Simulation summary

alpha′-Ag3In [Pm-3m], (3 1 1) face, film thickness 7.5 Å | WC (remark: doubtful) | DOS near E_F (about ±0.2 eV): 0.370 states/eV per atom
AlSiS3 [P-31m] | HSE06 | density: 2.614 g/cm^3 | mean distance to the closest neighbouring atom: 2.202 Å | lattice parameter along the a axis: 5.959 Å | unit cell dimension c: 6.248 Å | mean shortest distance from S to any other atom: 2.151 Å
ZrNbAlC [P63mc], Ga substitutional on Al, 1 out of 8 | PBEsol | DOS near E_F (about ±0.4 eV): 0.350 states/eV per atom
Ti5TaC5 [P-1], neutral O interstitial, 33-atom supercell, elemental reference states | LDA (remark: doubtful: it includes the strain energy of another functional's geometry) | formation energy E_f: -6.4 eV
Sc2BiS [R-3m], Cl substitutional on S, 1 out of 7 | PBEsol | DOS near E_F (about ±0.4 eV): 0.540 states/eV per atom
MnFeAl [P4/nmm], (1 0 1) face, film thickness 10.7 Å | PBEsol | DOS near E_F (about ±0.2 eV): 0.825 states/eV per atom | spin polarization ratio near the Fermi energy: 34.76 % | max. atomic spin moment m_s: 2.724 μB
Zr3GeO8 [I-42m], Cu substitutional on Zr (4-fold site), 1 out of 12 | SevenNet-0 (machine-learned potential) | ΔE_sub: 10.9 eV
NbSe2Br2 [C2/m], Te substitutional on Se (site 1 of 2), 1 out of 20 | DD-RSH-CAM | theoretical max. energy gap near E_F: 2.000 eV | theoretical energy separation between the highest filled and lowest empty states: 2.000 eV